Calculated properties

DFT (PBEsol) gives the (100) surface of PtPb2 (I4/mcm) (7.0 Å film) a workfunction of 3.55 eV. rev-vdW-DF2 predicts that the (010) surface of Nb2W2Mo (Fmm2) (9.0 Å film) (remark: doubtful: it includes the strain energy of another functional's geometry) has a surface energy per unit area of 3.02 J/m^2. HSE06 hybrid DFT gives neutral H in an interstitial position in NbWTi2O8 (Cmm2) (24-atom cell) an average DOS within approximately ±0.4 eV of the Fermi level of 0.312 states/eV per atom. SG4 predicts that the point defect Au$_{\mathrm{Zn}}$ (site 3 of 5) in Zn$_{15}$In (P$\bar{6}$m2) (1 in 45) has an average DOS within approximately ±0.4 eV of the Fermi level of 0.217 states/eV per atom. r2SCAN meta-GGA predicts that Sc$_{3}$Cu$_{6}$Ga$_{5}$ (C2/m) has an average DOS within approximately ±0.4 eV of the Fermi level of 0.472 states/eV per atom. r2SCAN meta-GGA predicts that Rh$_{3}$Cu$_{2}$Ag$_{2}$ (Cmcm) has an average DOS within approximately ±0.4 eV of the Fermi level of 0.816 states/eV per atom, a spin polarization near the Fermi level of -15.61 %, a maximum spin magnetic moment on a single atom of 0.712 μB and a Rh$_{3}$Cu$_{4}$–Rh$_{3}$Ag$_{4}$ mixing energy (I4/mmm endmembers as reference) of 51.31 meV atom⁻¹. HSE06 hybrid DFT gives ordered CdSi$_{0.5}$Ge$_{0.5}$P$_{2}$ (I$\bar{4}$) a crystal density of 4.275 g/cm3, a mean nearest-neighbor separation of 2.341 Å, a unit-cell parameter a of 5.725 Å, a lattice parameter c of 10.65 Å, a Si–neighbour distance averaged over the 4 closest atoms of 2.252 Å and a Ge–neighbour distance averaged over the 4 closest atoms of 2.332 Å. PET-OMAD-S (machine-learned potential) gives the point defect Sc$_{\mathrm{Hf}}$ in HfTa$_{5}$C$_{6}$ (P$\bar{3}$m1) (1 in 4) a substitutional energy of 0.21 eV. HSEsol predicts that Ni$_{5}$CuAl$_{4}$ (P4/mmm) has a calculated electronic band gap of 0.00 eV. HISS predicts that the (10$\bar{1}$0) facet of Sc$_{3}$RhIn$_{3}$Sn$_{2}$ (P$\bar{6}$2m) (6.3 Å film) (remark: doubtful: it includes the strain energy of another functional's geometry) has a surface energy per unit area of 0.92 J/m^2. MS0 predicts that the point defect v$_{\mathrm{Se}}^{×}$ (3-fold site) in Cs$_{2}$SrSn$_{2}$Se$_{4}$ (C2/m) (27-atom cell, from the pure elements) (remark: doubtful: it includes the strain energy of another functional's geometry) has a formation enthalpy of 2.55 eV. vdW-DF2 predicts that the point defect Pd$_{\mathrm{Ta}}^{×}$ in Ta$_{2}$VPd$_{9}$ (P4/mmm) (24-atom cell, from the pure elements) (remark: not the ground state; doubtful: it includes the strain energy of another functional's geometry) has a formation enthalpy of -0.59 eV. DFT-LDA gives the point defect Sb$_{\mathrm{Bi}}$ in BiBO$_{3}$ (bismuth orthoborate) (P2$_{1}$/c) (1 in 8) (remark: doubtful: it includes the strain energy of another functional's geometry) a substitutional energy of 0.47 eV. HSE06 hybrid DFT gives the (11-20) surface of Sc4Pt2AuAg (R-3m) (4.7 Å film) a workfunction of 3.48 eV. DFT (PBEsol) predicts that the (11$\bar{2}$0) facet of CoNi$_{4}$Cu$_{3}$ (P3m1) (6.2 Å film) has a workfunction of 4.62 eV. v2-sregTM predicts that the point defect v$_{\mathrm{Cr}}^{×}$ in CrAl (P4/nmm) (32-atom cell) (remark: doubtful) has a spin polarization near the Fermi level of -0.92 %, a net magnetic moment of the simulation cell (spin only) of 1.733 μB and a maximum spin magnetic moment on a single atom of 1.629 μB.